[GGA-PBEsol] rock-salt CaTe (Fm-3m): formation energy from the elements = -1.65 eV per atom [experimental value: formation enthalpy -263.6 kJ/mol (B1, 298.15 K)]
[r²SCAN] wurtzite BP (P63mc): formation energy from the elements = -0.48 eV per atom [experimental value: BP (cubic, F-43m): formation enthalpy -115.5 kJ/mol (298 K)]
[MACE-MPA-0 (machine-learned potential)] EuGe2-type CaSi2 (P-3m1, trigonal): formation energy from the elements = -0.38 eV per atom [experimental value: CaSi2 (C12, R-3m): formation enthalpy -151 kJ/mol (298 K)]
[r²SCAN] TiRhAl2 (P4/mmm): formation energy from the elements = -0.69 eV per atom
[GGA-PBEsol] Ga3PBi2 (I-4m2): formation energy from the elements = 0.00 eV per atom
[r2SCAN+rVV10] InKS2 (R-3m, rhombohedral) (remark: doubtful: it includes the strain energy of another functional's geometry): formation energy from the elements = -1.19 eV per atom
[DFT-LDA] NiPtSi4 (R-3m, rhombohedral) (remark: doubtful: it includes the strain energy of another functional's geometry): formation energy from the elements = -0.43 eV per atom
[revPBE] ordered Zr0.25Ti0.25Hf0.5N (I-4m2, tetragonal) (remark: doubtful: it includes the strain energy of another functional's geometry): formation energy from the elements = -1.75 eV per atom